Simulation summary

reaction AlI3* → AlI2* + I* on Al-terminated θ-CuAl2(001) precovered with 3.8 (Cp) per nm², 1.83 nm² cell
functional: r2SCAN+rVV10//rev-vdW-DF2
remark: the same calculation in rev-vdW-DF2 missed its lab check on clean surfaces' barriers; the search may have missed a lower arrangement of the layer; no saddle, and the path may rise further
energy of the highest point on the proposed path relative to the gas-phase reactant: 0.40 eV

the reaction O3* → O2* + O* on Ru(0001) precovered with 2.0 CH2CHCHCH2 per nm², 1.02 nm² cell
functional: rev-vdW-DF2
remark: this method missed its lab check on clean surfaces' barriers; no saddle, as the path falls straight to the products; a reactant or product has no intact minimum; further bonds break past the saddle
energy of the highest point on the proposed path relative to the gas-phase reactant: -3.72 eV

the reaction Rh(CH2CHCHCH2)(Cp)* → Rh(Cp)* + CH2CHCHCH2* on Rh(111) precovered with 12.7 H per nm², 1.57 nm² cell
functional: RPBE//rev-vdW-DF2
remark: no saddle was found on the path
energy of the highest point on the proposed path relative to the gas-phase reactant: 1.63 eV

the reaction AlI3* → AlI2* + I* on Al/Ni-terminated NiAl(110) precovered with 1.2 iPr-amd per nm², 1.64 nm² cell, iPr-amd: N,N'-diisopropylacetamidinate
functional: RPBE//rev-vdW-DF2
remark: no saddle was found on the path; the top lies below the separated reactants or products
energy of the highest point on the proposed path relative to the gas-phase reactant: 0.17 eV